DFT results

We ran r2SCAN on an Y-on-Ba substitution (Y(Ba)) in tetragonal barium titanium oxide (substituted fraction x = 1/8) and found that its substitution energy is -0.3 eV.
We ran PBEsol on a Te-on-Bi substitution (Te(Bi)) in SrZnBiF (space group P4/nmm) (substituted fraction x = 1/8) (remark: doubtful) and found that its substitution energy is -0.6 eV.
We ran rVV10 on a Te-on-S substitution (Te(S)) (site 2 of 8) in MoVSn2S8 (space group P3m1) (substituted fraction x = 1/32) and found that its substitution energy is 1.1 eV.
When a Ti-on-Hf substitution (Ti(Hf)) in hafnium tritelluride (space group P21/m) (substituted fraction x = 1/8) is calculated with PET-OMAD-S (machine-learned potential) (remark: doubtful: it includes the strain energy of another functional's geometry), the substitution energy is 0.5 eV.
We ran PBEsol on V substituting for Zr in Zr2PdAl3 (space group R-3m) (1 in 8) and found that its substitution energy is 1.2 eV.
When a Sc-on-In substitution (Sc(In)) in Pd5InSe (space group P4/mmm) (substituted fraction x = 1/4) is calculated with SG4, the substitution energy is -1.4 eV.
When a Pb-on-As substitution (Pb(As)) in β-arsenic(III) telluride (substituted fraction x = 1/14) is calculated with r2SCAN+D3(BJ), the substitution energy is -0.5 eV.
We ran PBEsol on a Zr-on-Np substitution (Zr(Np)) in fcc neptunium dihydride (substituted fraction x = 1/8) (remark: not the ground state) and found that its substitution energy is -1.9 eV.
When a Mg-on-Li substitution (Mg(Li)) (4-fold site) in K2Li3I5 (space group C2/m) (substituted fraction x = 1/9) is calculated with PBEsol, the substitution energy is 2.3 eV.
When Pt substituting for Zn (6-fold site) in Zn2TiO4 (space group P4322) (1 in 8) is calculated with r2SCAN+D3(BJ)-ATM, the substitution energy is 4.1 eV.
We ran r2SCAN+SOC on a Si-on-P substitution (Si(P)) (site 1 of 8) in In3Al5P8 (space group R3m) (substituted fraction x = 1/24) (remark: doubtful: it includes the strain energy of another functional's geometry) and found that its substitution energy is 2.2 eV.
We ran MACE-MPA-0 (machine-learned potential) on a Ru-on-Rh substitution (Ru(Rh)) in CeRhIn5 (space group P4/mmm) (substituted fraction x = 1/4) and found that its substitution energy is 1.0 eV.